{"formula": "TaNbV", "sg": "Imma, No. 74", "xc": "TPSS", "remark": "doubtful: it includes the strain energy of another functional's geometry", "energy of mixing from TaV2 and TaNb2 in the Fd-3m structure [meV/atom]": 29.47}